First-principles data

## tetragonal PbAgCs₂Cl₆ (I4/mmm), neutral V_Cs, 40-atom cell
r2SCAN+SOC results
DOS within ~0.4 eV of E_F: 0.160 states/eV per atom

## orthorhombic ordered FeCoPd₂As₀.₅P₁.₅ (Fmm2)
OFR2 results
DOS within ~0.4 eV of E_F: 0.638 states/eV per atom

## cubic InMg₃O (Pm3̄m)
LDA results
DOS within ~0.4 eV of E_F: 0.307 states/eV per atom

## Ni2CuAl (I-4m2)
r²SCAN results
DOS within ~0.4 eV of E_F: 0.664 states/eV per atom

## Zr3TiMoC5 (Cm), neutral C vacancy (site 2 of 5), 30-atom cell
HSEsol results
DOS within ~0.4 eV of E_F: 0.252 states/eV per atom

## tetragonal Pd₅Se₈ (I4̄m2), neutral V_Se (3-fold site), 26-atom cell
HSE results
DOS within ~0.4 eV of E_F: 0.280 states/eV per atom

## rhombohedral La₂PTe (R3̄m)
HSE12 results
DOS within ~0.4 eV of E_F: 0.326 states/eV per atom

## monoclinic SnHfS₃Te (Cm), neutral S_Te (next to 3 Hf), 24-atom cell
rev-vdW-DF2 results
DOS within ~0.4 eV of E_F: 0.092 states/eV per atom